Computed values

At the r2SCAN+rVV10 level, bixbyite Y2O3(111), initially bare, in which S has replaced 3.1 O nm⁻² (surface area of 1.94 nm² per cell) (remark: from a provisional projection) shows an ICOHP(S-Y), mean for added S bonded to 3 Y of -3.75 eV and a mean ICOBI per S–Y bond, added S with 3 Y neighbors of 0.67.